When aluminum monotelluride [P$\bar{3}$m1, no. 164] (carriers: electrons) is calculated with a model fitted to full electron-phonon transport (PBEsol, on bands fitted to HSE06's), the maximum power factor S²σ with electrons as carriers is 11 μW/(cm K²). When NaB3C [Pnma] (carriers: electrons) is calculated with a model fitted to full electron-phonon transport (PBEsol, on bands fitted to HSE06's), the maximum power factor S²σ with electrons as carriers is 28 μW/(cm K²). We ran a model fitted to full electron-phonon transport (PBEsol, on bands fitted to HSE06's, with spin-orbit coupling) on BeSnP2 [I-42d] (carriers: electrons) and found that its maximum power factor S²σ with electrons as carriers is 24 μW/(cm K²). We ran a model fitted to full electron-phonon transport (PBEsol, on bands fitted to HSE06's) on S1 Se1 Si1 [Pmmn, no. 59] (carriers: electrons) and found that its maximum power factor S²σ with electrons as carriers is 7 μW/(cm K²).